chromium disulfide (I4̄2d), (110)-oriented surface, 5.4 Å film by GGA-PBE → EA 5.72 eV
Lu₃GaO₆ (R3̄) by HSE06 → computed largest energy gap near the Fermi level 5.634 eV, computed energy of the lowest unoccupied state relative to the highest occupied state 5.634 eV
Hf₂ZrSnS₈ (C2/m) by GGA-PBE → density 4.765 g/cc, average nearest-neighbour interatomic distance 2.566 angstrom, lattice parameter a 12.81 angstrom, unit-cell edge length b 7.347 angstrom, cell parameter along the c axis 7.462 angstrom, β (conventional cell) 125.2 °
Li2MgCd (Fm-3m), (110) surface, 11.8 Å film by GGA-PBE → surface formation energy 0.65 J/m2
TiNbAl₆ (C2/m), Zn incorporated on the Al sublattice (ZnAl) (next to 8 Al, 1 Nb and 3 Ti), 1 in 18 by GGA-PBEsol → DOS near E_F (about ±0.4 eV) 0.358 states/eV per atom
ordered Hf₀.₅Zr₀.₅O₂ (Pmmn), (010)-oriented surface, 5.4 Å film by HSE06@PBE → VBM depth below vacuum 5.83 eV
ZnSiAsBi (R3m) by vdW-DF-C09 → computed energy band gap 0.00 eV
ordered In₀.₅Ga₀.₅Se₀.₅Te₀.₅ (R3m), 2D sheet, 3 layers by HSE06 (remark: doubtful) → EA 4.29 eV
ordered Sn₀.₅Si₀.₂₅Ge₀.₂₅O₂ (Immm) by rVV10 → B_0 202 GPa
CoNiGeSi (Pmc21) by GGA-PBEsol → lattice parameter a 3.216 angstrom, unit-cell edge length b 5.822 angstrom, cell parameter along the c axis 5.234 angstrom, density 7.399 g/cc, average nearest-neighbour interatomic distance 2.283 angstrom, closest atom–atom distance 2.271 angstrom
Ge4SSeTe2 (Cm), (010) surface, 6.0 Å film by GGA-PBE → EA 4.12 eV
lanarkite (Pb₂SO₅), In incorporated on the Pb sublattice (InPb) (5-fold site), 25% In by mBJ → total magnetic moment per cell 1 μB, maximum site-projected spin moment 0.576 μB